First-principles data

Crystal; Symmetry; System; Method; Result
Sb1 Sr1 Ti1; I4/mmm; +1% biaxial strain parallel to (110), zero out-of-plane strain; OFR2; "near-Fermi-level density of states (DOS, window half-width ≈ 0.2 eV) 1.003 states/eV per atom; energy relative to the unstrained structure 1.569 meV/atom; half-trace of the in-plane stress tensor (compression negative) 1.075 GPa"
Ag3 Al5; P2/m; -; DFT-HSE06; near-Fermi-level density of states (DOS, window half-width ≈ 0.2 eV) 0.263 states/eV per atom
LuRh2PtB; P4/mmm; -; SCAN; near-Fermi-level density of states (DOS, window half-width ≈ 0.2 eV) 0.053 states/eV per atom
B2 CoAl; Pm-3m; biaxial ε∥ = +1%, (111) plane; DFT-HSE06; "near-Fermi-level density of states (DOS, window half-width ≈ 0.2 eV) 0.204 states/eV per atom; mean Fermi velocity ⟨vF⟩ 3.511 10⁵ m/s; energy relative to the unstrained structure 3.284 meV/atom; half-trace of the in-plane stress tensor (compression negative) 4.654 GPa"
Hf2GaAl3; R-3m; -; DFT-HSE06; near-Fermi-level density of states (DOS, window half-width ≈ 0.2 eV) 0.233 states/eV per atom
Co2 Ga1 Ge1; Fm-3m; biaxial ε∥ = +4.5%, (001) plane; DFT-HSE06; "near-Fermi-level density of states (DOS, window half-width ≈ 0.2 eV) 0.281 states/eV per atom; degree of spin polarisation around EF -29.36 %; maximum site-projected spin moment 1.152 μ_B; energy relative to the unstrained structure 36.99 meV/atom; half-trace of the in-plane stress tensor (compression negative) 10.14 GPa"
B1 Nb2 Ru6; Fm-3m; -; DFT-HSE06; "near-Fermi-level density of states (DOS, window half-width ≈ 0.2 eV) 0.262 states/eV per atom; modulus of rigidity (Hill average) 170.3 GPa; Young's modulus (Voigt–Reuss–Hill average) 431.5 GPa; C11 497.3 GPa; C12 214.3 GPa; C44 192.7 GPa"
Cu1 Ta2 W1; Fm-3m; -; DFT-HSE06; "near-Fermi-level density of states (DOS, window half-width ≈ 0.2 eV) 0.640 states/eV per atom; mean Fermi velocity ⟨vF⟩ 3.608 10⁵ m/s"
Al1 Fe1 Mn1 Mo1; P4mm; biaxial ε∥ = +2.4%, (100) plane; DFT-PBEsol; "near-Fermi-level density of states (DOS, window half-width ≈ 0.2 eV) 0.463 states/eV per atom; mean Fermi velocity ⟨vF⟩ 2.568 10⁵ m/s; energy relative to the unstrained structure 17.75 meV/atom; half-trace of the in-plane stress tensor (compression negative) 9.473 GPa"
Ba2 Ca1 Sr1; Pmmm; -; DFT-PBEsol; "near-Fermi-level density of states (DOS, window half-width ≈ 0.2 eV) 1.163 states/eV per atom; mean Fermi velocity ⟨vF⟩ 3.066 10⁵ m/s; modulus of rigidity (Hill average) 7.40 GPa; Young's modulus (Voigt–Reuss–Hill average) 18.25 GPa; direction-averaged ωp 2.608 eV; mean ρ0 × λ over crystal directions 25.96 10⁻¹⁶ Ω m²"
Hg1 Mo1 Ru1; I4mm; in the unit cell of MoRuAu; LAK; "near-Fermi-level density of states (DOS, window half-width ≈ 0.2 eV) 0.560 states/eV per atom; mean Fermi velocity ⟨vF⟩ 3.617 10⁵ m/s"
Cd1 Co2 P2; I4/mmm; -; vdW-DF3-opt1; near-Fermi-level density of states (DOS, window half-width ≈ 0.2 eV) 0.634 states/eV per atom
C5 Ge2 Si3; Imm2; -; rSCAN; near-Fermi-level density of states (DOS, window half-width ≈ 0.2 eV) 0.285 states/eV per atom
Al1 Ba1 Ga1 Pd1; R3m; -; DFT-r2SCAN; "near-Fermi-level density of states (DOS, window half-width ≈ 0.2 eV) 0.720 states/eV per atom; mean Fermi velocity ⟨vF⟩ 3.913 10⁵ m/s"
Nb1 Pt6 Ti1; P4/mmm; in the unit cell of TiNbRu6; r2SCAN+SOC; near-Fermi-level density of states (DOS, window half-width ≈ 0.2 eV) 0.930 states/eV per atom
Ag2 In1 Zn1; R3m; -; PBEsol+D3; "near-Fermi-level density of states (DOS, window half-width ≈ 0.2 eV) 0.328 states/eV per atom; mean Fermi velocity ⟨vF⟩ 10.93 10⁵ m/s"
Ca1 La1 Y1 Zn1; I4/mmm; -; DFT-r2SCAN; "near-Fermi-level density of states (DOS, window half-width ≈ 0.2 eV) 1.046 states/eV per atom; modulus of rigidity (Hill average) 20.64 GPa; Young's modulus (Voigt–Reuss–Hill average) 50.86 GPa; C11 63.90 GPa; C12 22.02 GPa; C13 19.21 GPa"
Ti3WPd2; Cmmm; at 3 GPa; SG4; near-Fermi-level density of states (DOS, window half-width ≈ 0.2 eV) 0.929 states/eV per atom
C1 N1 V2 W2; I-4m2; -; DFT (LDA); near-Fermi-level density of states (DOS, window half-width ≈ 0.2 eV) 0.476 states/eV per atom
In1 Ni5 Te1; P4/mmm; -; DFT-r2SCAN; near-Fermi-level density of states (DOS, window half-width ≈ 0.2 eV) 0.574 states/eV per atom
Ga1 Ni1 Pd1 Sc1; F-43m; in the unit cell of TiPdNiGa; HLE17; "near-Fermi-level density of states (DOS, window half-width ≈ 0.2 eV) 0.567 states/eV per atom; mean Fermi velocity ⟨vF⟩ 5.243 10⁵ m/s; maximum site-projected spin moment 0.001 μ_B"
alpha-ZrSi; -; -; DFT-PBEsol; "near-Fermi-level density of states (DOS, window half-width ≈ 0.2 eV) 0.257 states/eV per atom; modulus of rigidity (Hill average) 99.64 GPa; Young's modulus (Voigt–Reuss–Hill average) 245.3 GPa; energy difference ΔE with respect to the Cmcm phase 0.37 meV/atom; Poisson's ratio (Voigt–Reuss–Hill average) 0.231; longitudinal sound velocity vl (polycrystalline) 7.055 km s⁻¹"
Cu3 Ni1 Ti4; P4mm; -; DFT-HSE06; "near-Fermi-level density of states (DOS, window half-width ≈ 0.2 eV) 0.460 states/eV per atom; modulus of rigidity (Hill average) 68.35 GPa; Young's modulus (Voigt–Reuss–Hill average) 177.3 GPa; C11 238.1 GPa; C12 81.99 GPa; C13 118.1 GPa"
Mo1 Ti2; I4/mmm; -; OFR2; "near-Fermi-level density of states (DOS, window half-width ≈ 0.2 eV) 1.614 states/eV per atom; mean Fermi velocity ⟨vF⟩ 2.642 10⁵ m/s"